Simulation summary

Task: estimate the HSE06 ΔSCF on r²SCAN geometries result for an O atom (neighbours Ga at 1.85 Å (which has 4 O), Zn at 1.87 Å (3 O), In at 2.27 Å (6 O), In at 2.39 Å (6 O); 3.02 Å from the defect) at an O vacancy (charge 0; the missing O was bonded to 2 Ga and 1 Zn; nearest metals Ga at 1.6 Å, Ga at 1.6 Å, Zn at 2.0 Å, Zn at 3.8 Å and In at 3.8 Å) in amorphous form of InGaZnO<sub>4</sub> (remark: not checked against measurements; a learned potential made the glass).
Answer: ΔBE(O 1s) relative to the O mean in the defect-free film 0.38 eV

Task: estimate the PBEsol ΔSCF on HSE06 geometries result for an O atom (bonded to 2 Si at 1.61 to 1.62 Å with an angle of 130°; 6.7 Å into the amorphous SiO2 from the interface) in a stack of layer of (001)-oriented m-HfO<sub>2</sub> with an amorphous SiO<sub>2</sub> underlayer (remark: atoms' shifts narrowly missed their lab check; one small model of the interface; includes this model's interface dipole).
Answer: O 1s core-level shift relative to the mean binding energy inside the monoclinic HfO<sub>2</sub> 1.73 eV, initial-state part of the O 1s shift (relative to the mean line inside the monoclinic HfO2) -0.03 eV and final-state (screening) part of the O 1s shift (relative to the mean line inside the monoclinic HfO2) 1.76 eV

Q: What does PBEsol ΔSCF on r²SCAN+rVV10 geometries give for an O atom (bonded to C, and to Ru of the surface; one of 3 alike) of intact adsorbed tricarbonyl(1,3-cyclohexadiene)ruthenium on bare (0001)-oriented ruthenium surface (surface concentration Γ = 0.99 nm⁻²) (remark: not checked against measurements; at best metastable, as a reacted form is lower)?
A: The core-level O 1s binding-energy shift (relative to O bonded to C in gaseous Ru(chd)(CO)3, after adding the adsorbate-free surface's work function) is -2.98 eV.

Task: estimate the PBEsol ΔSCF on r²SCAN+rVV10 geometries result for an O atom (in C2F3O; bonded to C, and to Si of the surface) of reacted CF3COOH (split into OH (on Co and Si) and C2F3O (on Co and Si)) on bare CoSi2(111), ending in a Si-Co-Si trilayer (coverage 0.91 per nm²) (remark: not checked against measurements; other products may be lower).
Answer: O 1s CLS vs. C-bonded O in gas-phase CF<sub>3</sub>COOH (WF of the adsorbate-free surface added) -2.39 eV

Task: estimate the PBEsol ΔSCF on r²SCAN+rVV10 geometries result for an O atom (in H2O, which has no bond to the surface; bonded to 2 H; donating an H bond to Cl) of reacted H2O2 (split into H2O (with no bond to the surface) and O (on Si)) on Cl-terminated Si(100)-(2×1) (one Cl per dimer atom) (surface concentration Γ = 0.85 nm⁻²) (remark: not checked against measurements; other products may be lower).
Answer: O 1s core-level shift with respect to O bound to H and another O in gaseous H<sub>2</sub>O<sub>2</sub> -2.99 eV

Q: What does LAK ΔSCF on r²SCAN geometries give for an O atom (bonded to 1 Si at 1.66 Å and 2 Hf at 2.23 to 2.27 Å; bonded to the added Si; 2.0 Å into the amorphous HfO2 from the electrode's outer plane) at Si on Ti's site (0.9 Å outside the electrode's outer plane) in a stack of amorphous HfO2 between TiN(001) electrodes with 5.2 more O per nm² (remark: atoms' shifts narrowly missed their lab check; one small model of the interface; the stack has a lower, rebuilt form; includes a wider rearrangement of the stack; atoms move off their sites; the shift's zero is unsure by a few tenths of an eV)?
A: The O 1s CLS vs. the mean BE 3–5.5 Å from the metal in defect-free a-HfO<sub>2</sub> is 0.66 eV.

Q: What does r²SCAN ΔSCF give for an O atom (neighbours Zn at 2.18 Å (which has 5 O), In at 2.18 Å (5 O), In at 2.19 Å (6 O), In at 2.41 Å (5 O); 3.36 Å from the defect) at an O vacancy holding one H (charge -1; as H on metal; the missing O was bonded to 3 In and 1 Ga; nearest metals Ga at 1.4 Å, In at 2.0 Å, In at 2.5 Å, In at 3.6 Å and Ga at 3.9 Å) in amorphous phase of In-Ga-Zn-O with 3:1:1 cation stoichiometry (remark: not checked against measurements; a learned potential made the glass; metals trap two of the electrons, and in HSE06 such forms are almost never as stable as charge +1; without the cell's charged background, about 0.2 eV higher per unit of positive charge)?
A: The ΔBE(O 1s) relative to the O mean in the defect-free film is -0.34 eV.

Q: What does HSE06 ΔSCF on r²SCAN geometries give for the Sn<sub>Hf</sub>–O<sub>i</sub> pair in m-HfO<sub>2</sub> (charge -2, atom: O with 3 Hf at 2.06 to 2.19 Å and 5 O at 2.36 to 2.60 Å, part of the defect) (remark: such values missed their lab check)?
A: The O 1s binding energy minus its site-averaged value in the defect-free lattice is -1.50 eV.

Q: What does LAK ΔSCF on r²SCAN geometries give for an O atom (neighbours Zn at 1.91 Å (which has 4 O), Zn at 1.95 Å (4 O), Zn at 1.96 Å (5 O), Zn at 2.34 Å (5 O)) in amorphous In-Ga-Zn oxide (In:Ga:Zn = 5:1:6) (defect-free, quenched sample 1) (remark: not checked against measurements; a learned potential made the glass)?
A: The ΔBE(O 1s) relative to the O mean in the defect-free film is -0.49 eV.

Task: estimate the PBEsol ΔSCF on r²SCAN geometries result for C<sub>Al</sub> in corundum (Al<sub>2</sub>O<sub>3</sub>) (charge -1, atom: O with 1 C at 1.50 Å and 3 Al at 1.94 to 2.12 Å, 1.5 Å from the defect) (remark: such values missed their lab check).
Answer: O 1s core-level shift (CLS) referenced to the ideal bulk crystal 0.49 eV

Q: What does LAK ΔSCF on r²SCAN geometries give for an O atom (neighbours Ga at 1.84 Å (which has 4 O), In at 2.19 Å (6 O), In at 2.28 Å (6 O), Zn at 2.35 Å (5 O); 2.68 Å from the defect) at an O vacancy (charge +2; the missing O was bonded to 2 In and 1 Zn; nearest metals Zn at 2.2 Å, In at 2.3 Å, In at 2.7 Å, Zn at 3.2 Å and In at 3.3 Å) in amorphous phase of In-Ga-Zn-O with 5:1:3 cation stoichiometry (remark: not checked against measurements; a learned potential made the glass; without the cell's charged background, about 0.2 eV higher per unit of positive charge)?
A: The ΔBE(O 1s) relative to the O mean in the defect-free film is 0.42 eV.

Task: estimate the r²SCAN ΔSCF result for V<sub>O</sub> in wurtzite ZnO (P6<sub>3</sub>mc, #186) (charge +2, atom: O with 4 Zn at 1.90 to 2.01 Å, 3.2 Å from the defect) (remark: such values missed their lab check).
Answer: O 1s core-level shift (CLS) referenced to the ideal bulk crystal 0.99 eV, initial-state O 1s binding-energy shift with respect to the pristine crystal 1.03 eV and final-state contribution to the O 1s core-level shift relative to the perfect crystal -0.04 eV

Task: estimate the r²SCAN ΔSCF on HSE06 geometries result for an O atom (bonded to 2 Si at 1.62 to 1.65 Å with an angle of 137°; 2.0 Å from the defect's centre; 1.9 Å into the amorphous SiO2 from the interface) at a Si dangling bond (backed by three O) with added F (charge 0; 2.9 Å into the amorphous SiO2 from the interface) in a stack of SiO<sub>2</sub> film on the Si(001) substrate (remark: atoms' shifts narrowly missed their lab check; one small model of the interface).
Answer: O 1s core-electron binding energy shift (ΔCEBE), zeroed at the interior average of the amorphous SiO<sub>2</sub> film without the defect -0.27 eV

Q: What does HSE06 ΔSCF on r²SCAN+rVV10 geometries give for an O atom (in C6H20Hf2N3O3; bonded to H and Hf; accepting an H bond from O) of the adsorbed product of the step Hf-O-H* + Hf(NMe2)4 → Hf-O-Hf(NMe2)3* + HNMe2 (earlier: HfCl4 binds at O-H and loses Cl as HCl, then H2O replaces the grafted group's Cl with OH, releasing HCl (three times)) on (101) surface of α-cristobalite SiO<sub>2</sub> with a single-silanol density of 4.9 nm⁻² (surface concentration Γ = 0.61 nm⁻²) (remark: not checked against measurements; the product may have lower forms)?
A: The oxygen 1s core-electron binding energy shift (ΔCEBE) from O bonded to 2 H in gaseous H<sub>2</sub>O is -1.98 eV.

Q: What does r²SCAN ΔSCF on r²SCAN+rVV10 geometries give for an O atom (bonded to H and C, and to Ni of the surface) of intact adsorbed HCOOH on NiSi(010) (clean surface, Pnma indexing, b = shortest axis) (surface concentration Γ = 0.89 nm⁻²) (remark: not checked against measurements; the thin slab distorts; the surface is metastable, as it has a lower form)?
A: The O 1s CLS with the bare substrate's work function added, vs. gaseous HCOOH (O site bonded to H and C) is -3.18 eV, the initial-state part of the O 1s shift (relative to O bonded to H and C in gaseous HCOOH, after adding the adsorbate-free surface's work function) is 0.08 eV and the final-state (screening) part of the O 1s shift (relative to O bonded to H and C in gaseous HCOOH, after adding the adsorbate-free surface's work function) is -3.26 eV.

Task: estimate the r²SCAN ΔSCF result for the Ga<sub>Sn</sub>–Nb<sub>Sn</sub> pair in rutile SnO<sub>2</sub> (P4<sub>2</sub>/mnm, #136) (charge 0, atom: O with 1 Nb at 1.92 Å, 1 Sn at 2.09 Å and 1 Ga at 2.17 Å, 1.9 Å from the defect) (remark: such values missed their lab check).
Answer: O 1s core-level shift (CLS) referenced to the ideal bulk crystal -0.05 eV, initial-state O 1s binding-energy shift with respect to the pristine crystal 0.25 eV and final-state contribution to the O 1s core-level shift relative to the perfect crystal -0.30 eV

Q: What does HSE06 ΔSCF on r²SCAN geometries give for an O atom (neighbours Ga at 1.93 Å (which has 5 O), Zn at 2.01 Å (4 O), In at 2.17 Å (6 O), In at 2.28 Å (5 O); 2.52 Å from the defect) at an O vacancy holding two H (charge 0; as two H on metals; the missing O was bonded to 3 In and 1 Zn; nearest metals Zn at 2.1 Å, In at 2.2 Å, In at 2.3 Å, In at 2.5 Å and Zn at 3.1 Å) in amorphous In-Ga-Zn oxide (In:Ga:Zn = 4:2:3) (remark: not checked against measurements; a learned potential made the glass)?
A: The ΔBE(O 1s) relative to the O mean in the defect-free film is -0.23 eV.

Q: What does HSE06 ΔSCF on r²SCAN geometries give for an O atom (of a hydroxyl; neighbours In at 2.27 Å (which has 5 O), In at 2.39 Å (6 O), In at 2.43 Å (6 O); H at 0.976 Å; 0.98 Å from the defect) at interstitial H (charge +1; as a hydroxyl; nearest metals In at 2.4 Å, In at 2.5 Å, In at 2.6 Å, In at 2.8 Å and In at 3.3 Å) in amorphous In-Zn oxide (In:Zn = 5:1) (remark: a learned potential made the glass; without the cell's charged background, about 0.2 eV higher per unit of positive charge)?
A: The ΔBE(O 1s) relative to the O mean in the defect-free film is 1.26 eV.

Task: estimate the LAK ΔSCF on r²SCAN geometries result for a hydroxyl's O at interstitial H (charge +1) in amorphous phase of In-Ga-Zn-O with 2:2:1 cation stoichiometry (remark: a learned potential made the glass; without the cell's charged background, about 0.2 eV higher per unit of positive charge; some sites include a lasting rearrangement of the glass).
Answer: mean core-level binding-energy shift ΔE<sub>B</sub> of O 1s (4 sites bonded to 2 In and 1 Zn, zero at the O average of the defect-free film) 1.23 eV, mean O 1s binding energy of the 3 sites bound to 3 In minus that of all O atoms in the defect-free film 1.46 eV, mean core-level binding-energy shift ΔE<sub>B</sub> of O 1s (5 sites bonded to 1 In and 1 Ga, zero at the O average of the defect-free film) 1.30 eV, avg. ΔBE(O 1s) (4 sites bonded to 1 In + 1 Ga + 1 Zn, vs. mean O BE of the defect-free film) 1.97 eV and mean core-level binding-energy shift ΔE<sub>B</sub> of O 1s (3 sites bonded to 1 In and 1 Zn, zero at the O average of the defect-free film) 1.23 eV

Q: What does r²SCAN ΔSCF give for a vacancy of O next to interstitial H in β-Ga2O3 (C2/m) (charge +1, on the O site with 3 Ga at 1.84 to 1.94 Å, atom: O with 4 Ga at 1.92 to 2.08 Å, 2.5 Å from the defect) (remark: such values missed their lab check; the H fills the vacancy)?
A: The O 1s XPS chemical shift vs. the equivalent site in the defect-free crystal is 0.71 eV, the O 1s binding energy minus its site-averaged value in the defect-free lattice is 0.81 eV, the initial-state contribution to the O 1s core-level shift relative to the same site in the perfect crystal is 0.82 eV and the ΔE<sub>B</sub>(O 1s) due to final-state effects (vs. the same site in the pristine host) is -0.11 eV.

Q: What does r²SCAN ΔSCF on r²SCAN+rVV10 geometries give for an O atom (in CH3O2S; bonded to S, and to Co of the surface) of reacted MeSO3H (split into CH3O2S (on Co) and OH (on Co)) on bare Co(0001) (coverage 1.19 per nm²) (remark: not checked against measurements; other products may be lower)?
A: The core-level O 1s binding-energy shift (relative to O bonded to S in gaseous MeSO3H, after adding the adsorbate-free surface's work function) is -2.52 eV, the initial-state part of the O 1s shift (relative to O bonded to S in gaseous MeSO3H, after adding the adsorbate-free surface's work function) is 0.90 eV and the final-state (screening) part of the O 1s shift (relative to O bonded to S in gaseous MeSO3H, after adding the adsorbate-free surface's work function) is -3.42 eV.

Task: estimate the LAK ΔSCF on r²SCAN geometries result for an O atom (of a hydroxyl; neighbours In at 2.17 Å (which has 6 O), In at 2.19 Å (5 O); H at 0.981 Å; 0.98 Å from the defect) at interstitial H (charge -1; as a hydroxyl; nearest metals In at 2.6 Å, In at 2.7 Å, In at 3.0 Å, In at 3.0 Å and In at 3.1 Å) in amorphous phase of In-Ga-Zn-O with 3:1:2 cation stoichiometry (remark: a learned potential made the glass; the structure isn't a minimum in HSE06; it may ionize in a larger cell; metals trap two of the electrons, and in HSE06 such forms are almost never as stable as charge +1; includes a lasting rearrangement of the glass; without the cell's charged background, about 0.2 eV higher per unit of positive charge).
Answer: ΔBE(O 1s) relative to the O mean in the defect-free film 1.20 eV

Task: estimate the LAK ΔSCF on r²SCAN geometries result for an O atom (neighbours Ga at 1.85 Å (which has 4 O), Zn at 1.93 Å (4 O), Zn at 1.96 Å (4 O); 2.81 Å from the defect) at interstitial H (charge -1; as H on metal; nearest metals Ga at 1.6 Å, Ga at 2.3 Å, Zn at 2.6 Å, Zn at 3.1 Å and Zn at 3.3 Å) in amorphous In-Ga-Zn oxide (In:Ga:Zn = 1:3:6) (remark: not checked against measurements; a learned potential made the glass; usually not the lowest form at this charge; without the cell's charged background, about 0.2 eV higher per unit of positive charge).
Answer: ΔBE(O 1s) relative to the O mean in the defect-free film -0.14 eV

Task: estimate the PBEsol ΔSCF on HSE06 geometries result for an O atom (bonded to 4 Ga at 1.88 to 2.08 Å; 6.0 Å into the β-Ga2O3 from the interface) in a stack of amorphous Al<sub>2</sub>O<sub>3</sub> layer on beta-Ga<sub>2</sub>O<sub>3</sub>(-201) (remark: atoms' shifts narrowly missed their lab check; one small model of the interface; the glass has partly ordered).
Answer: E<sub>B</sub>(O 1s) − mean E<sub>B</sub>(O 1s, β-Ga<sub>2</sub>O<sub>3</sub> interior) 0.26 eV, initial-state part of the O 1s shift (relative to the mean line inside the β-Ga2O3) 0.27 eV and final-state (screening) part of the O 1s shift (relative to the mean line inside the β-Ga2O3) -0.01 eV